1. CaCoGe2 (space group Cmcm): DFT (r2SCAN) formation energy from the elements -0.41 eV per atom
2. AgLiO (space group I4/mmm, no. 139): DFT (PBE) formation energy from the elements -1.03 eV per atom
3. NiHgF₆ (space group R3̄, no. 148): DFT (r2SCAN) formation energy from the elements -1.70 eV per atom
4. Rb6K3Rh2O9 (space group P1): DFT (r2SCAN) formation energy from the elements -1.21 eV per atom